First-principles data

Formula & Symmetry & Theory & Number of electrons in occupied 5d states per Pt atom & Normalized first moment of the occupied Pt 5d projected density of states about E$_F$ [eV] \\
\hline
PtRhNiZr & Pmmm & DFT (r2SCAN) & 8.9 & -3.87 \\